Calculated properties

We ran ωB97M-V//ωB97X-D3(BJ) on the gas-phase dissociative electron attachment e⁻ + SiMe2(SH) → SiMe2⁻ + SH (remark: not checked against measurements) and found that its thermochemical threshold at 0 K is 2.42 eV.
When two H trapped at one O vacancy in amorphous In–Ga–Zn–O with an In:Ga:Zn cation ratio of 3:2:1 is calculated with HISS (remark: a learned potential made the glass; not checked against measurements), the std. dev. of the charge-state transition level ε(+2/0) over sites is 0.17 eV and the std. dev. of ε(+2/0) across sites, each charge state taken after any hop to lower energy is 0.21 eV.
When a surface Zn atom (bonded to 3 O, and to Cl of the adsorbate; 1.7 Å below the adsorbate-free surface's top heavy atom) beside reacted SiHCl3 (split into Cl2HSi (on O and Zn) and Cl (on Ga)) on bare non-crystalline InGaZnO4 (coverage 0.86 per nm²) is calculated with PBEsol ΔSCF on r²SCAN+rVV10 geometries (remark: its lab check passed, but had no case like this; one small patch, and a learned potential made the glass; its calibration, in a metal, may not carry over; other products may be lower), the binding energy Eb of the zinc 2p3/2 level with respect to the vacuum level of the surface without adsorbates (calibrated to one measured line) is 1027.48 eV.
We ran optB88-vdW//r²SCAN+rVV10 on a full inhibitor layer of (dimethylamino)trimethylsilane (bound by SiMe3(NMe2) + H* → SiC3H9* + C2H7N) on native copper oxide modeled as Cu2O(100) with 5.6 bridging OH nm⁻² (1.43 nm² cell, 2.8 molecules per nm²) (remark: r2SCAN+rVV10 missed its lab check on layers' densities and losses) and found that its mean per-molecule reaction energy (ΔE) is -0.98 eV and its ΔE_rxn for re-adsorbing the most weakly bound molecule is -0.97 eV.
When an O atom (neighbours Ga at 1.85 Å (which has 4 O), Zn at 1.92 Å (4 O), Zn at 1.93 Å (4 O)) in amorphous 1:3:2 indium-gallium-zinc oxide (defect-free, quenched sample 2, 1 eV broadening, energy scale calibrated to ZnO's measured peak) is calculated with LAK with a full core hole on r²SCAN geometries (remark: such values missed their lab check; a learned potential made the glass), the O K-edge absorption onset at a cross section of 0.25 Mb is 531.81 eV, the intensity-weighted mean energy of the O K-edge absorption (528–548 eV) is 538.63 eV, the energy of the 1st of 3 peaks in the oxygen K-edge X-ray absorption spectrum is 534.2 eV, the O K-edge absorption peak energy (2nd of 3 peaks) is 539.1 eV and the O K-edge photoabsorption peak location (no. 3 of 3) is 543.4 eV.
When the reaction Mo(CO)6 → Mo(CO)5* + CO* at a full inhibitor layer of 1-hexyne (bound by BuCCH → C6H9* + ½ H2; 5.4 per nm²), less one molecule per cell, on clean (110) facet of W (1.48 nm² cell) is calculated with optB88-vdW//r²SCAN+rVV10 (remark: not checked against measurements; a structure isn't fully relaxed; other bonds change too; the top may be a constrained point on the way into the layer; the true top may be higher), the ΔETS (vs. separated reactants) is 1.78 eV and the ΔETS = ETS(with inhibitor) − ETS(without inhibitor), best site on each surface is 6.28 eV.
When a single Au adatom on clean TiN(100) is calculated with rev-vdW-DF2 (remark: the same calculation in r2SCAN+rVV10 missed its lab check on barriers; the program warned about an electronic state), the Ea for hopping along the fast-diffusion direction is 0.041 eV.
We ran HSE06-D3(BJ)//r²SCAN+rVV10 with a CCSD(T) cluster correction on the etch step (*Si)2(*SiCl)Si• + HBr(g) → (*Si)2(*SiCl)SiBr + H(g) (the dangling bond taking Br from HBr) on (2×1)-reconstructed Si(100) carrying one Cl on every dimer atom (1.18 nm² cell) (remark: not checked against measurements) and found that its energy of adsorption before the reaction step (negative if bound) is -0.26 eV, its energy of the separated products relative to the separated reactants is 0.26 eV, its final-state energy before desorption, relative to the separated reactants is 0.24 eV and its E_des of the gaseous product is 0.02 eV.
We ran optB88-vdW//r²SCAN+rVV10 on tetrakis(tert-butoxo)hafnium adsorbed on a full inhibitor layer of acetic acid (bound by AcOH + OH* → C2H3O2* + H2O; 3.4 per nm²), less one molecule per cell, on amorphous SiO2 with 4.1 OH per nm² (1.45 nm² cell) (remark: not checked against measurements; one patch of a glass that a learned potential made; the slab has a lower form) and found that its adsorption energy for molecular (undissociated) adsorption, negative if favourable is -1.45 eV.
We ran optB88-vdW//rev-vdW-DF2 on the reaction cyclo[CCH2CH2CCHCH2CH2CH]* → cyclo[CCCH2CH2CCHCH2CH2]* + H* on Ir(211) (remark: not checked against measurements) and found that its ΔE of reaction with adsorbates at infinite separation is -0.81 eV.
We ran r²SCAN + T-matrix and Boltzmann transport on a N-for-O substitution (N(O)) in corundum (alumina) (neutral, 1 unpaired electron, 1e20 defects/cm³, averaged over directions) (remark: this method missed its lab check; leaves out scattering by the defect's spin or reorientation) and found that its reduction in lattice thermal conductivity at 300 K is 2.8 % and its Δ(1/κ) at 300 K is 0.74 m K/kW.
We ran RPBE//rev-vdW-DF2 on the reaction MoOCl3* + Al* → MoOCl2* + AlCl* on Mo(110) (remark: this method puts whole depositions too far uphill) and found that its ΔE of reaction with adsorbates at infinite separation is -0.63 eV.